First-principles data

Dy1 Li1 O12 P4 in C2/c, (20-1)-oriented surface, outermost layer O, subsurface O and P by r2SCAN (remark: 4f levels left out) -> theoretical E_g(surface) 5.29 eV
Cd2 Hg1 S2 Se1 in Cmc21, In atom occupying a Cd lattice site (InCd), in the growth that favours it most by r2SCAN+rVV10 with HSE06 band edges -> E_form (E_F at midgap) -0.36 eV
Cu2 Gd1 O4 in C2/c, (111)-oriented surface, outermost layer Cu, subsurface O, from the bulk band edges by HSE06 -> VBM depth below vacuum 5.86 eV
O4 Sn3 in P21/c, N atom occupying an O lattice site (NO), site 4e at 0.1 0.2 0.72 by r2SCAN+rVV10 with HSE06 band edges (remark: further charges may be stable) -> unpaired electron count at charge 0 1, unpaired electron count at charge -1 0.00
Ge2 Lu2 O7 in P-1, Ge vacancy (VGe), site 2i at 0.3 0.33 0.73, in the growth that favours it most by r2SCAN with HSE06 band edges (remark: further charges may be stable) -> defect formation energy of the -2 charge state for E_F at the valence band edge 10.68 eV, defect formation energy of the -3 charge state for E_F at the valence band edge 13.53 eV, defect formation energy of the -4 charge state for E_F at the valence band edge 16.39 eV
Ba2P2TeO9 in P-1, Sb on Te's site by HSE06 -> (+/-) level relative to the valence band maximum 1.84 eV, (+/-) level's depth below the conduction band minimum 3.32 eV
Ba3 Bi1 O9 Ru2 in C2/c by r2SCAN -> E_f -2.04 eV/atom
Al1 N2 Ti1 in P4/mmm, isolated Cu impurity by r2SCAN (remark: it replaces Al) -> solution energy at the solubility limit -0.70 eV, misfit volume ΔV 2.4 Å³ per solute atom
zinc-blende GaP in F-43m, N on P's site next to N on P's site by r2SCAN -> relative energy of the most stable configuration found at 5.45 Å separation (q = 0, closest pair set to zero) -0.15 eV
Al1 Cu1 Hg2 Te4 in Pmn21, Fe atom occupying a Cu lattice site (FeCu), in the growth that favours it most by r2SCAN+rVV10 with HSE06 band edges -> E_form (E_F at midgap) 0.67 eV
alpha-Al2O3 in R-3c, N on O's site next to a vacancy of Al by HSE06 (remark: N_O–v_Al(+2) can rearrange into a lower defect; N_O–v_Al(+1) can rearrange into a lower defect; N_O–v_Al can rearrange into a lower defect) -> (2+/+) level relative to the valence band maximum 2.00 eV, (2+/+) level's depth below the conduction band minimum 6.10 eV
Nb3 O6 Ti1 in R-3 by r2SCAN with HSE06 band edges -> depth of the n-type pinning level below E_C -0.37 eV
Li3AuS2 in Ibam, (121) surface, ending in half a plane of Au over Li by r2SCAN -> change in distance of the outermost Au atoms from the slab midplane on relaxation -1.27 angstrom
O8 Ti1 Zr3 in I-42m, Mn atom occupying a Zr lattice site (MnZr), site 4d at 0 0.5 0.25 by r2SCAN with HSE06 band edges -> (0/-) level relative to the valence band maximum 2.40 eV, (0/-) level's depth below the conduction band minimum 2.73 eV, (-/2-) level relative to the valence band maximum 2.87 eV, (-/2-) level's depth below the conduction band minimum 2.26 eV
perovskite CaCrO3, (010)-oriented surface, outermost layer O, subsurface Cr, from the bulk band edges by HSE06 -> EA 5.16 eV
Al1 Fe1 La3 S7 in P63, (10-10)-oriented surface, outermost layer a half layer of Fe, subsurface S, from the bulk band edges by HSE06 -> VBM depth below vacuum 5.64 eV
Ge4 La2 Ni1 Rh1 in Amm2, (100)-oriented surface, outermost layer LaRhGe2, subsurface LaNiGe2 by r2SCAN -> E_vac − E_F 3.82 eV
Ba1 P2 in P21/c, (10-1)-oriented surface, outermost layer a half layer of Ba, subsurface Ba and P, from the bulk band edges by HSE06 -> EA 2.45 eV
O7 Sr1 V3 in Pnma, (100)-oriented surface, outermost layer Sr, subsurface 2 O, O and 2 V, from the bulk band edges by HSE06 -> EA 0.38 eV
Br2 Zr1 in R3m by r2SCAN+rVV10 -> E_exf per unit area 17.1 meV Å⁻², exfoliation energy per atom 62 meV/atom, single-layer ionization energy (IE) 3.87 eV, electron affinity of an isolated layer 2.84 eV
chalcopyrite AgAlTe2 by r2SCAN+rVV10 -> ΔE_hull 0.0 meV/atom, energy of cohesion 3.38 eV/atom, crystal density 5.36 g/cm^3, formation energy per atom including spin-orbit coupling -0.388 eV/atom
monoclinic ZrO2 in P21/c, Hf–Ta complex (HfZr–TaZr) by HSE06 -> E_b (Hf_Zr[0] + Ta_Zr[+] ⇌ (Hf_Zr–Ta_Zr)[+], positive = bound) 0.01 eV, E_b (Hf_Zr[0] + Ta_Zr[0] ⇌ (Hf_Zr–Ta_Zr)[0], positive = bound) 0.00 eV
Li8 N2 Se1 in I41md, F atom occupying a Se lattice site (FSe) by r2SCAN with HSE06 band edges -> free-to-bound emission linewidth at room temperature (hole capture in charge state 0) 0.50 eV
Mo2Ga2C in P63/mmc, neutral Mo vacancy, Mo-rich by r2SCAN -> unrelaxed E_form 2.10 eV, ΔM_net 0.0 μ_B